r²SCAN gives BaMg2GeSi in I4mm, No. 107 a mean net atomic charge of Ba from Bader analysis of 1.20 e, a mean net atomic charge of Mg from Bader analysis of 1.49 e, a mean net atomic charge of Ge from Bader analysis of -2.10 e and a mean net atomic charge of Si from Bader analysis of -2.08 e.
r²SCAN gives MgRh2Sn in Fm-3m, No. 225 a mean net atomic charge of Mg from Bader analysis of 1.62 e, a mean net atomic charge of Rh from Bader analysis of -1.07 e and a mean net atomic charge of Sn from Bader analysis of 0.52 e.
r²SCAN predicts that ZrWCr in Imma has a mean net atomic charge of Zr from Bader analysis of 1.40 e, a mean net atomic charge of W from Bader analysis of -1.22 e and a mean net atomic charge of Cr from Bader analysis of -0.18 e.
r²SCAN gives Ni5Sn7 in I4mm, No. 107 a mean net atomic charge of Ni from Bader analysis of -0.37 e and a mean net atomic charge of Sn from Bader analysis of 0.27 e.
r²SCAN predicts that B2 RhAl in Pm-3m has a mean net atomic charge of Rh from Bader analysis of -2.09 e and a mean net atomic charge of Al from Bader analysis of 2.09 e.
r²SCAN+rVV10 gives CaCuScTe3 in Pnma, No. 62 a mean net atomic charge of Ca from Bader analysis of 1.47 e, a mean net atomic charge of Cu from Bader analysis of 0.12 e, a mean net atomic charge of Sc from Bader analysis of 1.69 e and a mean net atomic charge of Te from Bader analysis of -1.09 e.
r²SCAN predicts that Ca3Al8 in Immm has a mean net atomic charge of Ca from Bader analysis of 1.35 e and a mean net atomic charge of Al from Bader analysis of -0.51 e.
r²SCAN predicts that Ca2Zn4GaGe3 in P-4m2 has a mean net atomic charge of Ca from Bader analysis of 1.41 e, a mean net atomic charge of Zn from Bader analysis of 0.01 e, a mean net atomic charge of Ga from Bader analysis of -0.23 e and a mean net atomic charge of Ge from Bader analysis of -0.88 e.
r²SCAN+rVV10 predicts that C12H9ClN2O4S in Cc has a mean net atomic charge of C from Bader analysis of 0.04 e, a mean net atomic charge of H from Bader analysis of 0.15 e, a mean net atomic charge of O from Bader analysis of -0.94 e, a mean net atomic charge of N from Bader analysis of -0.50 e, a mean net atomic charge of S from Bader analysis of 3.15 e and a mean net atomic charge of Cl from Bader analysis of -0.23 e.
r²SCAN predicts that LaMgAuZn2 in Imm2 has a mean net atomic charge of La from Bader analysis of 1.54 e, a mean net atomic charge of Mg from Bader analysis of 1.48 e, a mean net atomic charge of Au from Bader analysis of -1.71 e and a mean net atomic charge of Zn from Bader analysis of -0.66 e.
r²SCAN+rVV10 predicts that K3TlNp2S6 in C2/m, No. 12 has a mean net atomic charge of K from Bader analysis of 0.81 e, a mean net atomic charge of Tl from Bader analysis of 0.54 e, a mean net atomic charge of Np from Bader analysis of 2.03 e and a mean net atomic charge of S from Bader analysis of -1.17 e.
r²SCAN predicts that CaMg3Pd in Pnma has a mean net atomic charge of Ca from Bader analysis of 1.30 e, a mean net atomic charge of Mg from Bader analysis of 0.86 e and a mean net atomic charge of Pd from Bader analysis of -3.89 e.
r²SCAN gives Y3Cu4Ga2 in C2/m, No. 12 a mean net atomic charge of Y from Bader analysis of 1.68 e, a mean net atomic charge of Cu from Bader analysis of -0.87 e and a mean net atomic charge of Ga from Bader analysis of -0.78 e.
r²SCAN+rVV10 gives Ag2PbF6 in P-1, No. 2 a mean net atomic charge of Ag from Bader analysis of 1.24 e, a mean net atomic charge of Pb from Bader analysis of 1.66 e and a mean net atomic charge of F from Bader analysis of -0.69 e.
r²SCAN+rVV10 gives Ba5InI4 in I4/m a mean net atomic charge of Ba from Bader analysis of 1.21 e, a mean net atomic charge of In from Bader analysis of -2.18 e and a mean net atomic charge of I from Bader analysis of -0.97 e.
r²SCAN predicts that La3Ni3Ge in C2/m, No. 12 has a mean net atomic charge of La from Bader analysis of 1.19 e, a mean net atomic charge of Ni from Bader analysis of -0.96 e and a mean net atomic charge of Ge from Bader analysis of -0.69 e.
r²SCAN predicts that La3Mg4Sn4 in Immm has a mean net atomic charge of La from Bader analysis of 1.34 e, a mean net atomic charge of Mg from Bader analysis of 1.43 e and a mean net atomic charge of Sn from Bader analysis of -2.44 e.
r²SCAN gives Y3CSb in P4/mbm a mean net atomic charge of Y from Bader analysis of 1.54 e, a mean net atomic charge of C from Bader analysis of -2.39 e and a mean net atomic charge of Sb from Bader analysis of -2.21 e.
r²SCAN gives FeNiRh4 in Pmmm, No. 47 a mean net atomic charge of Fe from Bader analysis of 0.64 e, a mean net atomic charge of Ni from Bader analysis of 0.19 e and a mean net atomic charge of Rh from Bader analysis of -0.21 e.
r²SCAN gives TbCu2Si2 in I4/mmm, No. 139 a mean net atomic charge of Tb from Bader analysis of 1.59 e, a mean net atomic charge of Cu from Bader analysis of -0.31 e and a mean net atomic charge of Si from Bader analysis of -0.48 e.
r²SCAN+rVV10 predicts that RbKPoSe4 in Cm, No. 8 has a mean net atomic charge of Rb from Bader analysis of 0.79 e, a mean net atomic charge of K from Bader analysis of 0.82 e, a mean net atomic charge of Po from Bader analysis of 0.49 e and a mean net atomic charge of Se from Bader analysis of -0.53 e.
r²SCAN predicts that HfTi2GaC in P4/mmm has a mean net atomic charge of Hf from Bader analysis of 1.41 e, a mean net atomic charge of Ti from Bader analysis of 1.27 e, a mean net atomic charge of Ga from Bader analysis of -1.58 e and a mean net atomic charge of C from Bader analysis of -2.37 e.
r²SCAN gives Ra2Mg(BO3)2 in R-3m a mean net atomic charge of Ra from Bader analysis of 1.63 e, a mean net atomic charge of Mg from Bader analysis of 1.78 e, a mean net atomic charge of B from Bader analysis of 2.38 e and a mean net atomic charge of O from Bader analysis of -1.64 e.
r²SCAN predicts that MgBe2H6 in Ibam, No. 72 has a mean net atomic charge of Mg from Bader analysis of 1.68 e, a mean net atomic charge of Be from Bader analysis of 1.65 e and a mean net atomic charge of H from Bader analysis of -0.83 e.
r²SCAN predicts that Fe14CoGa in Cmmm, No. 65 has a mean net atomic charge of Fe from Bader analysis of 0.03 e, a mean net atomic charge of Co from Bader analysis of -0.24 e and a mean net atomic charge of Ga from Bader analysis of -0.14 e.
r²SCAN+U predicts that CeUO4 in R-3m, No. 166 has a mean net atomic charge of Ce from Bader analysis of 2.20 e, a mean net atomic charge of U from Bader analysis of 2.85 e and a mean net atomic charge of O from Bader analysis of -1.26 e.
r²SCAN gives Ti5AuGa2 in I4/mcm, No. 140 a mean net atomic charge of Ti from Bader analysis of 1.08 e, a mean net atomic charge of Au from Bader analysis of -2.35 e and a mean net atomic charge of Ga from Bader analysis of -1.48 e.
r²SCAN predicts that Ba2Pd4Sn3Ge in P-4m2, No. 115 has a mean net atomic charge of Ba from Bader analysis of 1.28 e, a mean net atomic charge of Pd from Bader analysis of -0.77 e, a mean net atomic charge of Sn from Bader analysis of 0.21 e and a mean net atomic charge of Ge from Bader analysis of -0.12 e.
r²SCAN predicts that TiV5 in Cmmm, No. 65 has a mean net atomic charge of Ti from Bader analysis of 0.79 e and a mean net atomic charge of V from Bader analysis of -0.16 e.
r²SCAN predicts that Zn2Ga2Al3 in C2/m has a mean net atomic charge of Zn from Bader analysis of -0.27 e, a mean net atomic charge of Ga from Bader analysis of -0.38 e and a mean net atomic charge of Al from Bader analysis of 0.43 e.
r²SCAN predicts that VMo4Si3 in I4/mcm, No. 140 has a mean net atomic charge of V from Bader analysis of 0.79 e, a mean net atomic charge of Mo from Bader analysis of 0.31 e and a mean net atomic charge of Si from Bader analysis of -0.68 e.
r²SCAN gives VNi2Ir2 in C2/m, No. 12 a mean net atomic charge of V from Bader analysis of 1.30 e, a mean net atomic charge of Ni from Bader analysis of 0.00 e and a mean net atomic charge of Ir from Bader analysis of -0.65 e.